r2SCAN predicts that CdZrNi2In [Cmmm] has a density of states N(E) averaged over approximately EF ± 0.2 eV of 0.553 states/eV per atom. PBE gives SnPbCd2Zn4Te8 [Pm] (-2.4% biaxial strain in the (010) plane) a ΔE vs. the undeformed cell of 5.637 meV/atom and an avg. in-plane stress (+ = tension) of -1.049 GPa. MACE-MPA-0 (machine-learned potential) gives tetragonal Sn2AlTaO6 [P4/mmm] a volume per atom of 12.4 Å^3/atom. PBE predicts that antiperovskite Co3SnC [Pm-3m] (-2.4% biaxial strain in the (001) plane) has a magnetic moment per atom of 0.30 Bohr magnetons per atom. PBEsol predicts that zinc-blende HgSe [F-43m] ((001) plane strained biaxially by -1.2%) has a lowest Γ-point phonon frequency excluding acoustic modes (imaginary reported as negative) of 125.4 cm⁻¹. r2SCAN+D3(BJ) gives phenacite-type Ge3N4 a volume per atom of 12.2 Å^3/atom. HSEsol predicts that a sheet of Sb2Te3 has an IP of 5.42 eV. PBEsol gives tetragonal Hf2TiCN2 [I4mm] ((001) plane strained biaxially by -1%) a density of states N(E) averaged over approximately EF ± 0.2 eV of 0.300 states/eV per atom, a ΔE vs. the undeformed cell of 4.759 meV/atom and an avg. in-plane stress (+ = tension) of -7.030 GPa. PBEsol predicts that rock-salt AgCl [Fm-3m] (under uniaxial strain of -1.5% in the [110] direction) has an electron band mass of 0.25 m_e. In the lab, unstrained AgCl (Fm-3m) shows an electron mass of 0.43 m_e (polaron mass, cyclotron resonance). PET-OMAD-S (machine-learned potential) gives cubic LaB6 [Pm-3m] a lowest Γ-point phonon frequency excluding acoustic modes (imaginary reported as negative) of -348.4 cm⁻¹. vdW-DF-cx predicts that rhombohedral LaY4N5 [R-3m] ((0001) plane strained biaxially by -1%) (remark: doubtful: the gap is so narrow that the bands may be crossed or inverted) has a computed bandgap of 0.12 eV. r2SCAN gives orthorhombic Pb3GeSn2 [Imm2] an enthalpy of formation of 0.15 eV/atom. PBEsol predicts that orthorhombic CdCO [I212121] ((001) plane strained biaxially by +2%) has an a-axis length of 3.800 angstrom, a lattice constant b of 6.562 angstrom, a c of 8.500 angstrom, a D_calc of 4.401 g/cm3, an average distance from each atom to its closest neighbor of 1.679 angstrom and a minimum first-shell coordination distance d_min of C of 1.431 angstrom. SevenNet-l3i5 (machine-learned potential) predicts that rhombohedral Sc2AlGaO6 [R3] (under biaxial strain of +2.4% in the (0001) plane, other dimensions fixed) has a ΔE vs. the undeformed cell of 17.34 meV/atom and an avg. in-plane stress (+ = tension) of 10.45 GPa. PBE predicts that LaNi2As2 [P4/nmm] (-3.6% biaxial strain in the (001) plane, other dimensions held) (remark: doubtful) has a ΔE vs. the undeformed cell of 39.49 meV/atom. r2SCAN+rVV10 predicts that MnO [I-4m2] has a maximum atom-resolved spin moment of 3.659 Bohr magnetons. As measured, MnO (Fm-3m) has an ordered moment of 5 μB (for Mn, neutron diffraction). r2SCAN gives monoclinic HfTiN2 [C2/m] ((001) plane strained biaxially by +1.6%) an a-axis length of 10.45 angstrom, a lattice constant b of 3.156 angstrom, a c of 5.358 angstrom, a D_calc of 9.709 g/cm3, an average distance from each atom to its closest neighbor of 2.151 angstrom and a minimum first-shell coordination distance d_min of Ti of 2.129 angstrom. PBE gives trigonal Na4PNF2 [P3m1] an enthalpy of formation of -1.27 eV/atom. PBEsol gives hexagonal WSe3 [P6/mmm] a D_calc of 5.497 g/cm3, an average distance from each atom to its closest neighbor of 2.450 angstrom, an a-axis length of 9.510 angstrom, a c of 4.869 angstrom and a ⟨d⟩ from the Se site to its 2 NNs of 2.455 angstrom. PBE predicts that orthorhombic NiAl2 [Immm] has a lowest Γ-point phonon frequency excluding acoustic modes (imaginary reported as negative) of 198.1 cm⁻¹. LDA predicts that tetragonal ZrTiO4 [P-4m2] (at a pressure of 2.5 GPa) has a volume per atom of 9.9 Å^3/atom. WC gives VPtTe4 [P2/m] a density of states N(E) averaged over approximately EF ± 0.2 eV of 0.636 states/eV per atom, a spin polarization P close to the Fermi level of 48.31 % and a maximum atom-resolved spin moment of 1.722 Bohr magnetons. r2SCAN+SOC gives half-Heusler YPtSb ((001) plane strained biaxially by -2%) a lowest Γ-point phonon frequency excluding acoustic modes (imaginary reported as negative) of 130.3 cm⁻¹. HSE06 predicts that stannite-type Cu2ZnSnS4 has a computed bandgap of 1.01 eV.